According to r2SCAN+rVV10, ordered Rb$_{0.5}$K$_{0.5}$TlTe (#164) has an electrons per atom (filled shells, Rb 4p) of 6.0, a band centre from the valence band top (filled shells, Rb 4p) of -12.10 eV, an electrons per atom (filled shells, K 3p) of 6.0, a band centre from the valence band top (filled shells, K 3p) of -14.97 eV, an electrons per atom (filled shells, Tl 6s) of 1.9 and a band centre from the valence band top (filled shells, Tl 6s) of -5.35 eV.

At the r2SCAN with spin–orbit coupling level, NiP2Se6 (C2) shows a valence spin splitting of 14 meV, a valence spin splitting coefficient α of 0.15 eV Å and a conduction spin splitting of 65 meV.

At the r2SCAN meta-GGA level, Mg$_{2}$Pd$_{8}$In (#12) shows a unscreened plasma energy of free electrons of 4.41 eV, a least unscreened plasma energy over polarisations of 3.53 eV, a plasmonic quality −ε1/ε2 at 633 nm of 0.40, a sunlight absorbed by an opaque piece of 36 %, a daylight through a 10 nm film of 26 % and a width of hyperbolic range of 0.00 eV.

According to r2SCAN meta-GGA, Ag4AuGa (Amm2) has a nearest neighbours (Ag–Ga) of 2.83 Å, a nearest neighbours (Ag–Ag) of 2.84 Å and a nearest neighbours (Ag–Au) of 2.89 Å.

According to r2SCAN meta-GGA, Ag2BiSbSe4 (I-4m2) has a mean Bader charge (Ag) of 0.40 e, a mean Bader charge (Bi) of 1.14 e, a mean Bader charge (Sb) of 0.96 e and a mean Bader charge (Se) of -0.72 e.

At the r2SCAN meta-GGA level, Sc$_{2}$RuGe (#123) shows a mean Bader charge (Sc) of 1.49 e, a mean Bader charge (Ru) of -1.69 e and a mean Bader charge (Ge) of -1.30 e.

At the r2SCAN meta-GGA level, MgNiRh$_{2}$B (#123) shows a mean Bader basin volume (Mg) of 5.5 Å³, a mean Bader basin volume (Ni) of 13.2 Å³, a mean Bader basin volume (Rh) of 19.2 Å³ and a mean Bader basin volume (B) of 6.5 Å³.

At the r2SCAN meta-GGA level, Mg$_{3}$Ga$_{2}$Al$_{3}$ (#194) shows a mean Bader basin volume (Mg) of 7.8 Å³, a mean Bader basin volume (Ga) of 34.1 Å³ and a mean Bader basin volume (Al) of 20.9 Å³.